Within r2SCAN+rVV10, the reaction Hf(NEtMe)4 → Hf(NEtMe)3* + NEtMe* (Hf(NEtMe)4 = tetrakis(ethylmethylamido)hafnium) at a full inhibitor layer of 3-hexyne (bound by hexyne → C6H9* + ½ H2; 2.7 per nm²) on clean (111) surface of copper (1.48 nm² cell) (remark: an unconfirmed saddle) is found to have a Bader charge of the reacting Cu atom at the transition state of 0.46 e, a Bader charge of the reacting Hf atom at the transition state of 2.37 e and a Bader charge of the reacting N atom at the transition state of -1.12 e.